Simulation summary

According to MS-B86bl, ScPdNiGa (F-43m, No. 216) has a formation enthalpy of -0.71 eV atom⁻¹.
According to rSCAN, Li2MnAlO4 (Pmn21) has a formation enthalpy of -2.49 eV atom⁻¹.
At the PET-OMat-S (machine-learned potential) level, Mn3FeNi4 (P2/m, No. 10) shows a formation enthalpy of -0.03 eV atom⁻¹.
According to r2SCAN-L, La4PdPt3Si4 (P1, No. 1) (ordered P1 structure) (remark: doubtful: it includes the strain energy of another functional's geometry) has a formation enthalpy of -1.12 eV atom⁻¹.
At the DFT (LDA) level, Hf5Fe4Ge (P4/mmm) shows a formation enthalpy of -0.39 eV atom⁻¹.
According to DFT-PBEsol, Y2AsP (P4/mmm, No. 123) has a formation enthalpy of -1.62 eV atom⁻¹.
According to DFT-r2SCAN, nickel niobate (P42/mnm, No. 136) has a formation enthalpy of -2.58 eV atom⁻¹.
According to DFT-HSE06, YNiSi (I41md, No. 109) has a formation enthalpy of -0.86 eV atom⁻¹.